First-principles data

trigonal AlGaInAs₃(112̄0) surface in #156, 8.2 Å film / SCAN / EA 3.93 eV